Calculated properties

an excess argon atom in a-Ta4N5 (mean over cells, most stable site half filled in equilibrium with ideal Ar gas) was studied in r²SCAN (remark: not checked against measurements; a most stable site has a host atom moved to another place, and a lower one may have been missed; a cell of the glass isn't fully settled; a learned potential made the glass), where its log10 of the gas pressure in bar (25 °C) equals 53.5, its log10 of the gas pressure in bar (100 °C) equals 44.1 and its log10 of the gas pressure in bar (400 °C) equals 27.4. Within RPBE on rescaled r2SCAN geometries, an excess oxygen atom in a-Ni50Ta50 (averaged over models, preferred site half filled, in equilibrium with ³O2 as an ideal gas) (remark: not checked against measurements; the glass itself settled at a site, which makes this unsure; a most stable site has a host atom moved to another place, and a lower one may have been missed; a learned potential made the glass) is found to have a log10 of the gas pressure in bar (25 °C) of -100.8, a log10 of the gas pressure in bar (100 °C) of -78.6 and a log10 of the gas pressure in bar (400 °C) of -39.4. an excess oxygen atom in a-Ta39Al14N47 (averaged over models, preferred site half filled, in equilibrium with ³O2 as an ideal gas) was studied in PBEsol on rescaled r2SCAN geometries (remark: not checked against measurements; a most stable site has a host atom moved to another place, and a lower one may have been missed; the glass itself settled at a site, which makes this unsure; a learned potential made the glass), where its log10 of the gas pressure in bar (25 °C) equals -140.8, its log10 of the gas pressure in bar (100 °C) equals -110.5 and its log10 of the gas pressure in bar (400 °C) equals -57.0. Within r²SCAN, an extra He atom in amorphous Ti42Si8N50 (mean over cells, most stable site half filled in equilibrium with ideal He gas) (remark: not checked against measurements; a cell of the glass isn't fully settled; a most stable site has a host atom moved to another place, and a lower one may have been missed; a learned potential made the glass) is found to have a log10 of the gas pressure in bar (25 °C) of 14.0, a log10 of the gas pressure in bar (100 °C) of 12.3 and a log10 of the gas pressure in bar (400 °C) of 9.2. Within RPBE on rescaled r2SCAN geometries, an excess bromine atom in a-Ru50Ta50 (in equilibrium with ideal Br2(g), most favorable site 50% filled, mean across cells) (remark: not checked against measurements; a site's energy may be too low, if the glass itself settled; a most stable site has a host atom moved to another place, and a lower one may have been missed; a learned potential made the glass) is found to have a log10 of the gas pressure in bar (25 °C) of 75.9, a log10 of the gas pressure in bar (100 °C) of 62.6 and a log10 of the gas pressure in bar (400 °C) of 38.8. Within PBEsol on rescaled r2SCAN geometries, an extra O atom in amorphous TiN (mean over cells, most stable site half filled in equilibrium with ideal triplet O2 gas) (remark: not checked against measurements; the glass itself settled at a site, which makes this unsure; a most stable site has a host atom moved to another place, and a lower one may have been missed; a learned potential made the glass) is found to have a log10 of the gas pressure in bar (25 °C) of -155.7, a log10 of the gas pressure in bar (100 °C) of -122.6 and a log10 of the gas pressure in bar (400 °C) of -63.9. an excess oxygen atom in a-Hf41Si11N48 (averaged over models, preferred site half filled, in equilibrium with ³O2 as an ideal gas) was studied in PBEsol on rescaled r2SCAN geometries (remark: not checked against measurements; a most stable site has a host atom moved to another place, and a lower one may have been missed; a learned potential made the glass), where its log10 of the gas pressure in bar (25 °C) equals -159.2, its log10 of the gas pressure in bar (100 °C) equals -125.3 and its log10 of the gas pressure in bar (400 °C) equals -65.4. an excess chlorine atom in a-W2N (in equilibrium with ideal Cl2(g), most favorable site 50% filled, mean across cells) was studied in r²SCAN (remark: not checked against measurements; the glass itself settled at a site, which makes this unsure; a cell of the glass isn't fully settled; a most stable site has a host atom moved to another place, and a lower one may have been missed; a learned potential made the glass), where its log10 of the gas pressure in bar (25 °C) equals 12.7, its log10 of the gas pressure in bar (100 °C) equals 12.1 and its log10 of the gas pressure in bar (400 °C) equals 10.8. an excess oxygen atom in a-Pd80Si20 (averaged over models, preferred site half filled, in equilibrium with ³O2 as an ideal gas) was studied in r²SCAN (remark: not checked against measurements; a learned potential made the glass), where its log10 of the gas pressure in bar (25 °C) equals -18.6, its log10 of the gas pressure in bar (100 °C) equals -13.1 and its log10 of the gas pressure in bar (400 °C) equals -3.4.